Computed values

Calculations on tetragonal RbLiZnO2 (space group I-4m2, #119) with HSE yield a calculated E_gap of 3.93 eV.
Calculations on Si: the Si(001) surface with 3 Ge and 1 Si added, structure e22810 with our DFT code (PBEsol) yield an energy relative to the initial configuration of -0.32 eV.
Calculations on cubic Rb2SnGeO3 (space group P213, #198) with r²SCAN yield a calculated E_gap of 1.85 eV.
With r2SCAN+rVV10, we obtain for orthorhombic NbOF3 (space group Cmcm, #63) a magnetic moment of 0.00 Bohr magnetons per atom.
With HSE06 defect energies in mass action, we obtain for 4H-SiC, doped with 10^17.6 cm⁻³ Al, grown at 1200 °C with anion share 1 (remark: an upper limit) a common logarithm of the compensating charge per cubic centimetre of 12.
Calculations on KNb2O4 (space group Pmm2) with r²SCAN yield a mean atomic volume of 14.5 Å³/atom.
With r2SCAN+rVV10, we obtain for the (11-21) surface of RhB (space group P-6m2) (another cut) an E_surf of 2.15 J/m^2.
Calculations on cubic VCo2Zn (space group Fm-3m, #225) with r²SCAN yield a largest atomic magnetic moment of 1.35 Bohr magnetons, a μ_0M of 0.00 T, an abs(P(E_F)) of 0.0 % and a min(E_non-FM) − E_FM of -87 meV per magnetic atom.
Calculations on orthorhombic CaPd6Bi (space group Pmma, #51) with r²SCAN yield a magnetic moment of 0.00 Bohr magnetons per atom.
With r2SCAN+rVV10, we obtain for tetragonal BaGdSb (space group I4/mmm, #139) an E_f of -1.06 eV per atom.
With Quantum ESPRESSO (PBE, equivalent core), we obtain for the F–Si–Si–Br surface dimer under +1% strain a Si 2p XPS shift of the left-hand atom of 0.99 eV and a Si 2p binding energy shift of the right atom of 0.53 eV.
Calculations on GaZrTaO6 (space group P42nm) with PBE+D3 yield a magnetic moment of 0.00 Bohr magnetons per atom.